{"formula": "solid Zr(C16H25NSi)(NMe2)2 (C16H25NSi has SMILES CC(C)(C)[N-][Si](C)(C)[c-]1cc2c(c1)C1CCC2C1)", "case": "molecular crystal, space group Pbca, 8 formula units per primitive cell, an ordered model of a disordered crystal", "xc": "rev-vdW-DF2", "average Zr–N bond length [Å]": 2.086, "average Zr–C bond length [Å]": 2.553, "min. intermol. C-H dist. [Å]": 2.75, "shortest H···H contact between neighboring molecules [Å]": 2.25, "shortest C···C contact between neighboring molecules [Å]": 3.49}